DFT results

Mg2Sc2O5 [P63/mmc] (-4.5% uniaxial strain along [1-100], other dimensions held) was studied in HSE, where its calculated band gap equals 4.5 eV.

trigonal Ge2Si5C [P3m1] was studied in v2-sregTM, where its density of states within about 0.2 eV of the Fermi energy equals 0.108 states/eV per atom.

Within BEEF-vdW, hexagonal In2HfC [P63/mmc] is found to have a density of states within about 0.2 eV of the Fermi energy of 0.881 states/eV per atom, an arithmetic mean of the Voigt and Reuss shear moduli of 32.30 GPa, an E_VRH of 86.75 GPa, a C11 of 133.2 GPa, a C12 of 72.05 GPa and a C13 of 63.67 GPa.

rhombohedral SrSnTi2O6 [R3] (keeping the SrSnHf2O6 lattice) was studied in evGW0@r²SCAN, where its calculated band gap equals 3.7 eV.

CsNa2VO4 [I-42m] was studied in HSE, where its conduction-band effective mass equals 1.58 m₀.

monoclinic Y2FeMoCSi2 [Cm] was studied in PET-OMat-S (machine-learned potential), where its cell volume per atom equals 16 Å³ per atom.

Within vdW-DF2, Ga2InNAs2 [P3m1] is found to have a cell volume per atom of 23 Å³ per atom.

Within r²SCAN, tetragonal WIn8 [I4/mmm] is found to have a cell volume per atom of 23 Å³ per atom.

Within MACE-MPA-0 (machine-learned potential), tetragonal V2Rh3 [I4/mmm] is found to have a bulk modulus of 208 GPa.

Within r²SCAN, MnBi2O6 [P-31m] is found to have a density of 8.376 g cm⁻³, a lattice parameter a of 5.477 Å and a lattice parameter c of 4.342 Å.

Ca4Ti3O10 [I4/mmm] (at 5 GPa) was studied in r²SCAN, where its cell volume per atom equals 12 Å³ per atom.

L10 NiPd was studied in PET-OMat-S (machine-learned potential), where its bulk modulus equals 175 GPa.